r2SCAN+rVV10 gives a wurtzite AlN(0001) capacitor with shorted RhAl(110) electrodes (8 cation planes thick, CsCl-type RhAl strained to fit the film, abrupt single-domain model) (remark: not checked against measurements) a second in-plane principal strain ε2 of the electrode lattice-matched to the film (tension positive) of 4.2 % and a principal strain ε_max of the electrode constrained to the film lattice (negative if compressive) of 6.4 %.

HISS + one-dimensional multiphonon theory with HSE06 coupling gives P incorporated on the O sublattice (P_{O}) in magnesia (MgO) (net spin 0 μB at charge +3 and 1 μB at charge +2) (remark: it has rearranged away from the named sites; a lower electronic state was found; one charge is never the lowest (negative U); the carrier changes its orbital on the way; one vibration describes it poorly; from an extrapolated curve; other routes probably dominate; such values missed their lab check badly, and real capture can be far faster) an electron trapping cross-section at 300 K, direct multiphonon mechanism, trap charge +3 before capture of 6.1e-18 cm².

rev-vdW-DF2 gives the reaction 23 TiAl(s) + AlH3(N(CH3)3)(g) → 12 TiAl2(s) + Ti2N(s) + 6 TiH2(s) + 3 TiC(s) (remark: this method missed its lab check, putting depositions too far uphill) a ΔE_elec of reaction of -14.90 eV, a ΔG_rxn (200 °C, each gas at 1 bar) of -13.68 eV, a ΔG_rxn (300 °C, each gas at 1 bar) of -13.28 eV and a ΔG_rxn (400 °C, each gas at 1 bar) of -12.91 eV.

harmonic transition-state theory on rev-vdW-DF2 predicts that the bond scission of adsorbed CHC(O)CHC(C)O that gives CC(O)CHC(C)O* and H* on rhodium (211) (remark: this method missed its lab check on barriers) has a log₁₀ of the forward rate constant kf (s⁻¹) at 200 °C of 9.0, a log₁₀ of the forward rate constant kf (s⁻¹) at 300 °C of 9.8, a log₁₀ of the forward rate constant kf (s⁻¹) at 400 °C of 10.4 and a log10 of the backward rate constant in site⁻¹ s⁻¹ at 300 °C and unit coverages of 3.8.